Simulation summary

* Sr3CaF8 [Pm-3m, #221]: HSE06 computed electronic band gap 8.97 eV
* Hf4S5Te3 [Pm], +0.8% uniaxial strain along [100]: rVV10 computed electronic band gap 0.00 eV
* LaBiRuAlO6 [R3], at 3 GPa: PBEsol+DMFT computed electronic band gap 0.53 eV
* Cs2PoBrCl5 [I4mm, #107]: r²SCAN+rVV10 computed electronic band gap 3.38 eV